Computed values

At the DFT (r2SCAN) level, a Si vacancy complexed with P incorporated on the Si sublattice in 4H-silicon carbide (4H polytype, charge -1, Cs symmetry, local vibrational mode: the 2nd highest of 2, mostly of atoms other than the defect's P, in a phonon gap) shows a fractional contribution to the mode kinetic energy from a C neighbour 1.86 Å away from the P of the defect of 0.46, a fractional contribution to the mode kinetic energy from a C atom in the neighbourhood of the defect of 0.10, a fractional contribution to the mode kinetic energy from a C neighbour 1.84 Å away from the P of the defect of 0.09 and a kinetic energy distribution (KED) fraction for the P atom in the defect of 0.05.
According to r²SCAN+rVV10, lone cadmium adatom on suspended monolayer 1H-WS2 with one W and three of its coordinating S atoms missing, cut from the upper surface (adsorbed from below) (remark: this method missed its lab check) has a h above the central plane of the sheet of -2.08 Å.